Q: What does HSE06-D3(BJ)//r²SCAN+rVV10 give for a neutral Ge atom on Ga's site in clean β2(2×4) reconstruction of GaAs(001) (2.55 nm² cell) (remark: r2SCAN+rVV10 missed its lab check; includes a rearrangement of the surface)?
A: The ΔE$_{seg}$ from atomic layer 6 to a fourfold site of atomic layer 2 (top layer = 1), negative if favourable is -0.43 eV and the E$_{seg}$(6→4), negative = favourable is -0.30 eV.